Computed values

| Crystal | System | Theory | Remark | Change in vacuum level on surface modification, aligned to the potential in the slab interior [eV] |
|---|---|---|---|---|
| Si(111) slab with Cl surface coverage of 2.6 atoms per square nanometre, built from the bare (2×2) surface with adatoms and rest atoms | surface unit cell of 1.53 nm² | RPBE//r2SCAN+rVV10 | a rebuilt layer, which a real surface needn't reach; r2SCAN+rVV10 missed its lab check on level shifts | 0.34 |
| initially bare GaN(10-10), after replacing 2 N by 3 O at 1.0 places per nm² | surface unit cell of 0.99 nm² | rev-vdW-DF2//r2SCAN+rVV10 | - | 0.46 |
| reconstructed clean β-Si3N4(0001) surface after adsorption of 9.3 HF molecules per nm² | surface unit cell of 1.50 nm² | rev-vdW-DF2//r2SCAN+rVV10 | a rebuilt layer, which a real surface needn't reach | -0.94 |
| SrO-terminated tetragonal SrTiO3 (001), originally clean, after adsorbing 7.4 HBr per square nanometre | surface unit cell of 1.21 nm² | r2SCAN+rVV10 | a rebuilt layer, which a real surface needn't reach | 3.86 |
| free-OH-terminated a-SiO2 with 1.4 HCl/nm² adsorbed (rearranged structure) | surface unit cell of 1.45 nm² | HSE06//r2SCAN+rVV10 | a rebuilt layer, which a real surface needn't reach; one patch of a glass that a learned potential made | -0.06 |
| F-containing amorphous Al2O3 (restructured, HF uptake of 7.2 molecules nm⁻²) | surface unit cell of 1.11 nm² | HSE06//r2SCAN+rVV10 | a rebuilt layer, which a real surface needn't reach; one patch of a glass that a learned potential made | -0.73 |
| Ge(111):Cl (one Cl atop each top-layer Ge atom) at an added Cl coverage of 9.6 per nm² | surface unit cell of 1.25 nm² | rev-vdW-DF2//r2SCAN+rVV10 | a rebuilt layer, which a real surface needn't reach; r2SCAN+rVV10 missed its lab check on level shifts | 0.45 |
| fluorinated HfO2(-111) (monoclinic, rearranged, with F) + 6.1 adsorbed HF per nm² | surface unit cell of 1.31 nm² | RPBE//r2SCAN+rVV10 | a rebuilt layer, which a real surface needn't reach | -1.45 |
| rearranged fluorinated (0001) surface of hexagonal La2O3, with F, after O → 2 F exchange at 2.5 O per nm² | surface unit cell of 1.20 nm² | RPBE//r2SCAN+rVV10 | a rebuilt layer, which a real surface needn't reach | 0.17 |
| a rearranged form of bare monoclinic ZrO2(001), after adsorbing 2.8 HCl per nm² | 1.07 nm² cell | RPBE//r2SCAN+rVV10 | a rebuilt layer, which a real surface needn't reach | 0.07 |
| diamond(100)-(2×1), with one H on each dimer atom, after adsorbing 4.0 HCl per nm² | 1.01 nm² cell | HSE06//r2SCAN+rVV10 | a rebuilt layer, which a real surface needn't reach; r2SCAN+rVV10 missed its lab check on level shifts | 0.75 |
| initially bare Si0.5Ge0.5(100)-p(2×2) with buckled dimers after adsorption of 13.1 H per nm² | surface unit cell of 1.23 nm² | r2SCAN+rVV10 | a rebuilt layer, which a real surface needn't reach; one random arrangement of the alloy; this method missed its lab check on level shifts | -0.31 |